{"compound": "CaLa3Mg5", "space_group": "Immm", "method": "DFT (r2SCAN)", "formation energy per atom [eV atom⁻¹]": -0.10}